First-principles data

Within DFT-LDA, a sheet of MoTe2 (180°-twisted bilayer with Te in the hollow position) is found to have an EA of 4.04 eV. A sheet of BiSbS3 (bilayer, one layer rotated by 180°, S directly above S) was studied in r2SCAN+D3(BJ), where its calculated Eg (direct) equals 1.129 eV.